r2SCAN+rVV10 shifted to the HSE06 gap gives orthorhombic CsHgTe (cesium mercury telluride) (space group Immm) a n(0) of 2.83, an ε∞ of 8.00, a n(589 nm) of 3.41, a Δn (long-wavelength limit) of 1.148, a birefringence Δn at 589 nm of 2.430 and a photon energy at which the direct absorption coefficient reaches 1 μm⁻¹ of 1.05 eV. r2SCAN+U gives huntite-type LaFe3B4O12 a 11 component of the elastic stiffness tensor in Voigt notation of 316 GPa, a 12 component of the elastic stiffness tensor in Voigt notation of 190 GPa, a 13 component of the elastic stiffness tensor in Voigt notation of 111 GPa, a 33 component of the elastic stiffness tensor in Voigt notation of 197 GPa, a 44 component of the elastic stiffness tensor in Voigt notation of 50.8 GPa and a 14 component of the elastic stiffness tensor in Voigt notation of 26.4 GPa. r2SCAN predicts that cubic Co (space group Fm-3m) has an imaginary dielectric function ε2 (interband only) at 0.5 eV of 26, an imaginary dielectric function ε2 (interband only) at 0.75 eV of 34, an imaginary dielectric function ε2 (interband only) at 1 eV of 25, an imaginary dielectric function ε2 (interband only) at 1.25 eV of 21, an imaginary dielectric function ε2 (interband only) at 1.5 eV of 20 and an imaginary dielectric function ε2 (interband only) at 2 eV of 20. r2SCAN gives tetragonal LiCrAl6 intermetallic (space group P4/mmm) a resistivity–mean free path product along the worst axis of 24.9 ×10⁻¹⁶ Ω m². r2SCAN + SOC gives triclinic AgS3Br (space group P-1) a VB spin splitting of 0.00 meV, a spin-splitting coefficient αVB of 0.00 eV Å, an energy separation of the spin-split conduction bands of 0.00 meV and a conduction band spin splitting parameter αc of 0.00 eV Å. r2SCAN+U predicts that triclinic RbCoCr2O8 (rubidium cobalt chromium oxide) (space group P-1) has an effective hole mass 8° away from the [1−10] direction of 2.0 m_e and an effective hole mass 5° away from the [110] direction of 9.6 m_e. r2SCAN gives BaCa2Zn (space group I4/mmm) a formation energy of -0.09 eV/atom. r2SCAN predicts that hexagonal Ca3PdGa3Si2 (calcium palladium gallium silicide) (space group P-62m) has a n(Si 3p) per atom summed over filled states of 3.5 and an EF-referenced center of mass of the occupied Si 3p partial DOS of -2.14 eV. r2SCAN predicts that triclinic BiLaSrBaO6 (space group P-1) has a bulk/shear modulus ratio of 2.29, a longitudinal wave speed cL of 5.22 km/s, a speed of sound (transverse waves) of 2.74 km/s, an average sound velocity of 3.07 km/s, a characteristic Debye temperature Θ of 359 K and a lower limit of lattice thermal conductivity of 0.92 W/(m K). r2SCAN predicts that trigonal SnZn3S2F6 (space group P-3m1) has an electric field gradient Vzz at S of -3.63 ×10²¹ V/m², an asymmetry parameter of the electric field gradient at S of 0.00, a size of the S NMR quadrupolar coupling CQ of 6.09 MHz, a highest NQR transition frequency for S of 3.04 MHz, an electric field gradient Vzz at F of 12.2 ×10²¹ V/m² and an asymmetry parameter of the electric field gradient at F of 0.32. r2SCAN+U predicts that tetragonal CaFe2O4 (calcium iron oxide) (space group I41/amd) has a ⟨V_Bader⟩(Ca) of 13.0 Å3, a ⟨V_Bader⟩(Fe) of 8.0 Å3 and a ⟨V_Bader⟩(O) of 14.1 Å3. r2SCAN+rVV10 shifted to the HSE06 gap gives monoclinic Sn3GeS6 (space group P21/m) a theoretical absorption onset energy minus bandgap of 0.19 eV, a photon energy at which the direct absorption coefficient reaches 10 μm⁻¹ of 1.91 eV, an α at 589 nm (direct transitions only) of 12 per μm and a theoretical maximum power conversion efficiency of a 0.5 μm thick solar cell from direct absorption of 26.1 %. r2SCAN+rVV10 gives Sr3Ca4Bi4 (space group Immm) a n(Bi 6s) per atom summed over filled states of 1.8, an EF-referenced center of mass of the occupied Bi 6s partial DOS of -10.91 eV, a n(Bi 6p) per atom summed over filled states of 4.9 and an EF-referenced center of mass of the occupied Bi 6p partial DOS of -2.38 eV. r2SCAN predicts that monoclinic Sr6CuAg2 intermetallic (space group C2/m) has an ε′(633 nm) of -9.5 and an imaginary part of the dielectric constant at a wavelength of 633 nm of 6.0. r2SCAN predicts that monoclinic Cr2Zr2Ge2C (space group C2/m) has an electric field gradient Vzz at C of -2.16 ×10²¹ V/m² and an asymmetry parameter of the electric field gradient at C of 0.23. r2SCAN predicts that rhombohedral LaY2Rh9 intermetallic (space group R-3m) has a rigidity modulus of 49.7 GPa, an elastic modulus of 136 GPa, a Poisson's ratio (μ) of 0.37, a D_calc of 9.88 g/cc, a B of 174 GPa and an elastic anisotropy (universal index) of 2.0.